Calculated properties

With DFT (r2SCAN), we obtain for TaNbSb2O10 (space group Pm) a mean electron mass of 0.54 m_e.
With AM05, we obtain for In2GaBAs4 (space group I-4) (+2% biaxial strain in the (100) plane) a mean electron mass of 0.03 m_e.
With DFT (PBE), we obtain for K2Ge2Se5 (space group P2_1/m) (+2.25% shear strain between [001] and [010]) a mean electron mass of 0.37 m_e.
Calculations on ordered Ga0.5Al0.5N (space group P3m1) with DFT (PBEsol) yield a mean electron mass of 0.23 m_e.
With DFT (r2SCAN), we obtain for BaGe6N8 (space group Imm2) (remark: doubtful) a mean electron mass of 0.77 m_e.
With DFT (PBEsol), we obtain for α-quartz-type GaAsO4 (-1.6% uniaxial strain along [11-20]) a mean electron mass of 0.42 m_e.
Calculations on Sc2BaSnO6 (space group R3) with DFT (r2SCAN) yield a mean electron mass of 0.56 m_e.
With MS2, we obtain for In2AlGaN4 (space group Cm) (remark: doubtful: the cell isn't fully relaxed) a mean electron mass of 0.11 m_e.
With LAK, we obtain for bismuth niobium oxide (BiNbO4) (space group Cmmm) a mean electron mass of 0.64 m_e.
Calculations on ZrGe2N4 (space group R3m) (+3% uniaxial strain along [0001], other dimensions held) with WC yield a mean electron mass of 0.11 m_e.
With DFT (PBE), we obtain for glaserite K1.5Na0.5SO4 (at 2.5 GPa) a mean electron mass of 0.52 m_e.
Calculations on cadmium beryllium sulfide (Cd3Be2S5) (space group R3m) with DFT (PBE) yield a mean electron mass of 0.20 m_e.
Calculations on SiO2 (space group I4_1/amd) with DFT (LDA) yield a mean electron mass of 0.45 m_e. When SiO2 (amorphous) is measured, the electron mass is 0.5 m_e (film, tunnelling effective mass, thermally grown thin oxide, Fowler-Nordheim tunnelling).
Calculations on GaB3SbAs3 (space group Ima2) with PBE+D3(BJ) (remark: doubtful: the gap is so narrow that the bands may be inverted) yield a mean electron mass of 0.29 m_e.
Calculations on sodium copper telluride (NaCuTe) (space group P4/nmm) with DFT (r2SCAN) yield a mean electron mass of 0.14 m_e.
With AM05, we obtain for a two-dimensional (2D) nanosheet of PtPdSe2S2 (+1.6% biaxial strain in its plane) a mean electron mass of 0.60 m_e.